DFT results

| crystal | space group | case | theory | remark | (+/-) defect level above the top of the valence band [eV] | (+/-) defect level below the bottom of the conduction band [eV] |
|---|---|---|---|---|---|---|
| tetragonal Er2Ge2O7 | - | Cl substitutional on O, site 8b, x/a = 0.06, y/b = 0.66, z/c = 0.18 | HSE06 | 4f levels left out | 4.32 | 1.45 |
| InAsSe3 | C2/m, no. 12 | Sn substitutional on As | HSE06 | further charges may be stable | 0.55 | 0.32 |